crystal & space group & system & method & remark & result \\
\hline
LiSb3O4Cl2 & Amm2, no. 38 & (110) surface, 7.5-Å-thick slab & HSE06 & - & calculated band gap 3.73 eV \\
Ti3Al7 & P-1, no. 2 & tin substitutional on aluminum (Sn_Al) (site 3 of 4), 1 of 21 replaced & rev-vdW-DF2 & doubtful: it includes the strain energy of another functional's geometry & substitution energy 1.05 eV \\
Hf3TiSe4Te4 & P3m1, no. 156 & scandium substitutional on hafnium (Sc_Hf) (next to 3 Se and 3 Te), 1 of 9 replaced & rev-vdW-DF2 & doubtful: it includes the strain energy of another functional's geometry & substitution energy -0.49 eV \\
CuGa4Al & I4/mcm, no. 140 & indium substitutional on aluminum (In_Al), 1 of 4 replaced & PBEsol & - & substitution energy 0.40 eV \\
Ag3PSe4 & Pmn21, no. 31 & carbon substitutional on phosphorus (C_P), 1 of 4 replaced & HSE06 & - & calculated widest gap near the Fermi level 1.308 eV; calculated gap between filled and empty levels 0.000 eV \\
L12 VCo3 & - & rhenium substitutional on vanadium (Re_V), 1 of 8 replaced & LDA & - & density of states within about 0.4 eV of the Fermi level 0.985 states/eV per atom \\
Cu2CdSiS2Te2 & Fmm2 & - & mTASK & - & calculated band gap 1.36 eV \\
Cd5S4Se & I-4, no. 82 & (100) surface, 9.3-Å-thick slab & HSE06 & - & calculated band gap 1.94 eV \\